DFT results

Crystal  Symmetry  System  Method  Remark  Result  measured
Ni5O8  R-3m  (0001) surface  r2SCAN meta-GGA  -  E_surf 0.96 J/m^2  -
SrRhSi2  P21/m  (001) slab  r2SCAN meta-GGA  -  E_surf 1.01 J/m^2  -
C40 TaGe2  -  -  DFT-LDA  -  modulus of elasticity in shear 121 GPa; Young's modulus 295 GPa  -
CdZr4N3  P63/mmc  neutral N vacancy  r2SCAN meta-GGA  -  vacancy-induced Δμ_tot 0.00 μ_B  -
Ca2Cu2HfS5  C2/m  -  HSE06 hybrid DFT  -  formation enthalpy -1.48 eV per atom  -
BiAsSe3  R3m  (11-20) surface  r2SCAN meta-GGA  -  adsorption energy of the undissociated CH4 molecule with the r²SCAN meta-GGA -0.09 eV  -
Ni7O8  Fm-3m  -  r2SCAN meta-GGA  -  ρ 6.36 g cm⁻³; E_compound − E_competing phases -10 meV atom⁻¹; energy of cohesion 4.84 eV per atom  -
CaTeO3  Pnma  -  r2SCAN+rVV10  -  ρ 4.83 g cm⁻³; E_compound − E_competing phases 22 meV atom⁻¹; energy of cohesion 4.81 eV per atom  -
anti-NiAs-type RhB  -  -  r2SCAN meta-GGA  -  total magnetic moment per atom 0.00 Bohr magnetons per atom  -
Cu2BeGeTe4  I-42m  -  r2SCAN+rVV10  -  total magnetic moment per atom 0.00 Bohr magnetons per atom  -
C12F12  P63/m  -  HSE06 hybrid DFT  -  computed E_g (direct) 5.78 eV  -
Na2PdSe2  Cmc21  -  an optimally tuned hybrid (PBE-based, with a spin-orbit correction)  -  computed direct–fundamental bandgap difference (optimally tuned hybrid functional) 0.53 eV  -
pyrochlore Lu2Hf2O7  Fd-3m  -  r2SCAN meta-GGA  -  ρ 9.77 g cm⁻³; E_compound − E_competing phases 87 meV atom⁻¹; energy of cohesion 7.51 eV per atom  Lu2Hf2O7 (defect-fluorite, Fm-3m): density = 9.95 g/cm³
TlIn5S7  P21/m  -  r2SCAN meta-GGA  -  total magnetic moment per atom 0.00 Bohr magnetons per atom  -
Ca3VN3  Cmcm  neutral N-site vacancy (v_{N}), nitrogen chemical potential at its upper limit  r2SCAN meta-GGA  -  formation energy 4.03 eV  -
Er4RuHg  F-43m  -  r2SCAN+rVV10  -  modulus of elasticity in shear 31 GPa; Young's modulus 82 GPa  -
AcPdSi  P63/mmc  -  r2SCAN meta-GGA  -  ρ 8.27 g cm⁻³; E_compound − E_competing phases -27 meV atom⁻¹; energy of cohesion 5.03 eV per atom; D(E_F) 0.67 per eV per atom  -
TlUF6  Fm-3m  (311) slab  r2SCAN+rVV10  perhaps lowered by a distortion  E_surf 0.16 J/m^2  -
Ti15TaS32  R-3m  -  r2SCANh  -  computed energy gap 0.00 eV  -
Ba2NiO4  I4/mmm  -  r2SCAN meta-GGA  -  formation enthalpy -2.09 eV per atom  -
SrLa2Se4  I-42d  -  HSE06 hybrid DFT  -  computed E_g (direct) 2.65 eV; computed band gap with SOC 2.48 eV; ρ 5.94 g cm⁻³; E_compound − E_competing phases -5 meV atom⁻¹  -
Sr3Co(CN)3  P63/m  -  r2SCAN meta-GGA  -  volume per atom 17.6 Å³ per atom  -
Zr5AgPb3  P63/mcm  -  r2SCAN meta-GGA  the magnetic order is undecided  max. atomic moment 0.04 μ_B; μ_0M 0.02 T; magnitude of the spin polarization at the Fermi level 0.00 %; energy advantage of parallel spin alignment over the best alternative arrangement 0.0 meV per magnetic atom  -
AgIn5S8  Pmma  (110) slab  r2SCAN meta-GGA  -  E_surf 0.48 J/m^2  -